Calculations on the carbon interstitial (C_i) in Mo2Si (#140) with DFT-PBEsol yield a binding energy of one added C atom of -1.83 eV, a volume that one added C atom takes up of 7.7 Å³ and a change of the cell's net moment with one C atom added of 0.00 μB.

Calculations on the carbon interstitial (C_i) in Zn3Te2Se (#9) with r2SCAN+rVV10 yield a binding energy of one added C atom of -5.02 eV, a volume that one added C atom takes up of 16.9 Å³ and a change of the cell's net moment with one C atom added of 2 μB.

With DFT-r2SCAN, we obtain for the carbon interstitial (C_i) in Pd16B3 (#15) a binding energy of one added C atom of -1.33 eV, a volume that one added C atom takes up of 7.7 Å³ and a change of the cell's net moment with one C atom added of 0.00 μB.

With DFT (LDA), we obtain for a carbon self-interstitial (C_i) in ZrNb5C4 (#12) a binding energy of one added C atom of 2.01 eV, a volume that one added C atom takes up of 2.6 Å³ and a change of the cell's net moment with one C atom added of 0.00 μB.

Calculations on the carbon interstitial (C_i) in PrMg5 (#191) with DFT-r2SCAN (remark: 4f moments left out) yield a binding energy of one added C atom of -0.83 eV, a volume that one added C atom takes up of 5.1 Å³ and a change of the cell's net moment with one C atom added of 0.00 μB.

With r2SCAN+rVV10, we obtain for the carbon interstitial (C_i) in CdZn4Te4S (#44) a binding energy of one added C atom of -4.67 eV, a volume that one added C atom takes up of 18.1 Å³ and a change of the cell's net moment with one C atom added of 2 μB.

With DFT-r2SCAN, we obtain for the carbon interstitial (C_i) in MgCu5 (#155) (remark: sensitive to the k-mesh) a binding energy of one added C atom of -2.06 eV.

With DFT-r2SCAN, we obtain for a carbon self-interstitial (C_i) in Nb3AlC (#63) a binding energy of one added C atom of -0.51 eV, a volume that one added C atom takes up of 7.7 Å³ and a change of the cell's net moment with one C atom added of 0.00 μB.

With DFT-r2SCAN, we obtain for the carbon interstitial (C_i) in Ni5B2 (#15) a binding energy of one added C atom of -1.16 eV, a volume that one added C atom takes up of 6.4 Å³ and a change of the cell's net moment with one C atom added of 0.00 μB.

With DFT-r2SCAN, we obtain for the carbon interstitial (C_i) in Hf4N5 (#87) a binding energy of one added C atom of -3.51 eV, a volume that one added C atom takes up of 12.8 Å³ and a change of the cell's net moment with one C atom added of 0.00 μB.

With DFT-r2SCAN, we obtain for the carbon interstitial (C_i) in Ta11V4 (#136) a binding energy of one added C atom of 0.53 eV, a volume that one added C atom takes up of 6.1 Å³ and a change of the cell's net moment with one C atom added of 0.00 μB.

Calculations on interstitial C in Ti2In2N (R-3m) with DFT-r2SCAN yield a binding energy of one added C atom of -1.85 eV, a volume that one added C atom takes up of 0.9 Å³ and a change of the cell's net moment with one C atom added of 0.00 μB.

Calculations on the carbon interstitial (C_i) in ZnHfN2 (#156) with DFT-r2SCAN yield a binding energy of one added C atom of -4.24 eV, a volume that one added C atom takes up of 11.1 Å³ and a change of the cell's net moment with one C atom added of 2 μB.

With DFT-r2SCAN, we obtain for the carbon interstitial (C_i) in Ni8Pd3As4 (#225) a binding energy of one added C atom of -2.71 eV, a volume that one added C atom takes up of 12.1 Å³ and a change of the cell's net moment with one C atom added of 0.00 μB.

Calculations on the carbon interstitial (C_i) in YTa2N4 (#63) with DFT-r2SCAN yield a binding energy of one added C atom of -2.56 eV, a volume that one added C atom takes up of 7.5 Å³ and a change of the cell's net moment with one C atom added of 0.00 μB.

With DFT-r2SCAN, we obtain for interstitial C in β-Nb2C (P-31m) a binding energy of one added C atom of 1.06 eV, a volume that one added C atom takes up of 2.9 Å³ and a change of the cell's net moment with one C atom added of 0.00 μB.